FeCoSi [P63/mmc] / mBEEF / computed band-gap energy: 0.00 eV
Li8ZrSnO8 [No. 38] / GW (G₀W₀@r2SCAN) / computed band-gap energy: 5.83 eV
Zr2Ni3Si4 [No. 164] / r2SCAN meta-GGA / computed band-gap energy: 0.00 eV
Pb3ZnSe3Te [No. 25] / MN12-SX / computed band-gap energy: 0.62 eV
LiCdBr3 [No. 12] / HSE06+D3(BJ) / computed band-gap energy: 4.05 eV
double perovskite Ba2FeMoO6 [Fm-3m], -2.4% biaxial strain in the (110) plane / GGA-PBEsol / computed band-gap energy: 0.00 eV
HfGe7N8O4 [Imm2] / AM05 (remark: doubtful: the gap is so narrow that the bands may be crossed or inverted) / computed band-gap energy: 0.05 eV
Li4LuSc3Te8 [No. 12] / HSE06 hybrid DFT / computed band-gap energy: 1.26 eV
Hf3Pt2NiGe3 [No. 156] / MS2 / computed band-gap energy: 0.76 eV
Sr4HgPb2 [No. 166] / M06-HF / computed band-gap energy: 4.23 eV
Ti2N2O [Cmc21] / RS-DDH / computed band-gap energy: 3.45 eV
C8H32N4O16P4 [No. 82] / TASK / computed band-gap energy: 8.16 eV